DFT results

Q: What does RS-DDH give for GeClBr (C2/m)?
A: The computed lowest direct band-gap energy E_dir is 3.966 eV.

Task: estimate the DFT-PBEsol result for BaCu3 (R-3m) (on the lattice of BaPt3).
Answer: ρλ figure of merit for c-axis transport 34.27 10⁻¹⁶ Ω m²

Task: estimate the DFT (r2SCAN) result for tetragonal Ga2Se2Te (I41md) (-3% strain along the [001] axis, no transverse cell relaxation).
Answer: mean nearest-neighbour (NN) spacing 2.439 Å, distance from selenium to the closest atom in its first coordination shell 2.406 Å and distance from Se to its farthest first-shell neighbor 2.466 Å

Task: estimate the DFT-PBEsol result for rhombohedral CdGe8Mg3 (R-3m).
Answer: volume per atom 21.1 Å³ per atom

Q: What does hybrid DFT (HSE06) give for Mn2AlGe (I4mm) (remark: doubtful: the average over energy may be far from the value at the Fermi level itself, and can even change the other way)?
A: The D(E) averaged from about 0.2 eV below to about 0.2 eV above E_F is 0.242 states/eV per atom.

Q: What does DFT (r2SCAN) give for cubic CHfN3Ta3 (Pm-3m)?
A: The volume per atom is 11.0 Å³ per atom.

Task: estimate the DFT (r2SCAN) result for orthorhombic AlBNP (Pmm2) ((010)-plane biaxial strain: -3%, cell clamped out of plane).
Answer: min. optical phonon freq. at Γ (imag. as negative) 275.9 cm^-1

Task: estimate the DFT (r2SCAN) result for tetragonal AlInP2 (P-4m2) (+1% biaxial strain parallel to (110)).
Answer: volume per atom 23.1 Å³ per atom

Task: estimate the DFT-PBEsol result for tetragonal Cs2GeHgSe4 (I-42m).
Answer: single-crystal elastic constant C13 7.58 GPa, single-crystal elastic constant C33 72.84 GPa, single-crystal elastic constant C44 5.51 GPa, Voigt-Reuss-Hill Poisson ratio ν_VRH 0.315, v_L (polycrystal) 2.405 km s⁻¹ and transverse acoustic velocity v_T in polycrystalline form 1.249 km s⁻¹

In experiments on AuCu (Fm-3m), the resistivity is 14 μΩ cm (atomically disordered).
Task: estimate the DFT-PBEsol result for hexagonal AuCu (P-6m2).
Answer: resistivity ρ at 300 K 3.9 μΩ cm

Task: estimate the DFT (r2SCAN) result for orthorhombic Ni2SnZr2 (Cmmm).
Answer: D(E) averaged from about 0.2 eV below to about 0.2 eV above E_F 0.578 states/eV per atom, G_H 61.15 GPa, Young's modulus (Voigt–Reuss–Hill average) 158.3 GPa, Voigt-Reuss-Hill Poisson ratio ν_VRH 0.295, v_L (polycrystal) 5.151 km s⁻¹ and transverse acoustic velocity v_T in polycrystalline form 2.779 km s⁻¹

Task: estimate the DFT-PBEsol result for rhombohedral CoIr3W2 (R-3m) (remark: not the ground state).
Answer: bulk elastic modulus 335 GPa

Task: estimate the TASK result for trigonal Mg4O8SiSn (P3m1).
Answer: m_h* (harmonic average over directions) 4.417 m0

Task: estimate the DFT (r2SCAN) result for tetragonal PbTe3 (P4/mmm) (remark: doubtful: the k-mesh, or the interpolation on it, may be too coarse).
Answer: D(E) averaged from about 0.2 eV below to about 0.2 eV above E_F 0.401 states/eV per atom and mean carrier speed at the Fermi energy 11.33 10⁵ m/s

Task: estimate the r2SCAN+rVV10 result for trigonal PtS8SnTi2 (P3m1).
Answer: volume per atom 20.3 Å³ per atom

Task: estimate the hybrid DFT (HSE06) result for monoclinic S6SeTeZn8 (Pm).
Answer: computed band-gap energy 2.80 eV

Task: estimate the r2SCAN+rVV10 result for cubic Cu6NZn2 (Fm-3m).
Answer: volume per atom 11.5 Å³ per atom

Q: What does DFT-PBEsol give for trigonal F6Tl2Zr (P-3m1) (pressure: 2.5 GPa)?
A: The static dielectric constant κ is 21.8.

Q: What does hybrid DFT (HSE06) give for tetragonal Si2Ta2TiZr (I4mm) (remark: doubtful: the cell and its end members may not have kept one structure)?
A: The energy of mixing ΔE_mix (reference states: ZrTaSi and TiTaSi, both in space group I4/mmm) is 16.81 meV atom⁻¹.

Q: What does hybrid DFT (HSE06) give for tetragonal LaPt2ScZn (I-4m2) (+1.5% biaxial strain parallel to (001))?
A: The volume per atom is 21.3 Å³ per atom.

Task: estimate the DFT (r2SCAN) result for SrAuAs (Cmcm).
Answer: a-axis length 4.491 Å, cell length b 7.766 Å, length of lattice vector c 8.524 Å, mass density 8.032 g/cm3, mean nearest-neighbour (NN) spacing 2.844 Å and average distance between Sr and its 12 nearest neighbours 3.355 Å

Task: estimate the PET-MAD-S 1.6 (machine-learned potential) result for trigonal HgMg3Se8Zn4 (P3m1).
Answer: single-crystal elastic constant C44 17.45 GPa, Voigt-Reuss-Hill Poisson ratio ν_VRH 0.323, v_L (polycrystal) 4.076 km s⁻¹, transverse acoustic velocity v_T in polycrystalline form 2.083 km s⁻¹ and Debye temperature from elastic constants 237.8 K

Q: What does hybrid DFT (HSE06) give for cubic IrNbSi (F-43m) (remark: without LO-TO splitting)?
A: The highest Γ-point phonon frequency is 295 cm^-1.

Q: What does hybrid DFT (HSE06) give for orthorhombic Ca2GeMg2Sn (Imma)?
A: The computed band-gap energy is 0.29 eV.

Q: What does DFT (r2SCAN) give for tetragonal O5SbTa (P4/n)?
A: The volume per atom is 13.4 Å³ per atom.

Task: estimate the hybrid DFT (HSE06) result for hexagonal RbS2Y (P63/mmc) ((10-10)-plane biaxial strain: +2.25%, cell clamped out of plane).
Answer: computed lowest direct band-gap energy E_dir 4.073 eV, elastic strain energy 8.727 meV atom⁻¹ and average in-plane stress (tensile positive) 2.158 GPa

Task: estimate the hybrid DFT (HSE06) result for BaZnO2 (Cmcm) (-1.5% biaxial strain in the (001) plane).
Answer: computed lowest direct band-gap energy E_dir 4.054 eV, elastic strain energy 5.017 meV atom⁻¹ and average in-plane stress (tensile positive) -3.593 GPa

Q: What does DFT (LDA) give for cubic In2Pd (Fm-3m)?
A: The volume per atom is 20.6 Å³ per atom.

Q: What does DFT-PBEsol give for Pt2AuZn3 (P4/mmm)?
A: The D(E) averaged from about 0.2 eV below to about 0.2 eV above E_F is 0.270 states/eV per atom, the G_H is 49.92 GPa, the Young's modulus (Voigt–Reuss–Hill average) is 136.8 GPa, the single-crystal elastic constant C11 is 255.4 GPa, the single-crystal elastic constant C12 is 131.5 GPa and the single-crystal elastic constant C13 is 154.0 GPa.

Task: estimate the DFT-PBEsol result for tetragonal CaInSe2 (P4/mmm).
Answer: formation energy from the elements -1.23 eV/atom

Q: What does PET-OMat-S (machine-learned potential) give for rhombohedral Al5P3Sb2 (R3m)?
A: The formation energy from the elements is -0.36 eV/atom.

Task: estimate the DFT (r2SCAN) result for orthorhombic KTe (Pbam) ((001)-plane biaxial strain: -2.4%, cell clamped out of plane) (remark: doubtful).
Answer: relative permittivity ε_r (electronic contribution, averaged over directions) 6.678 and orientationally averaged refractive index in the long-wavelength limit 2.584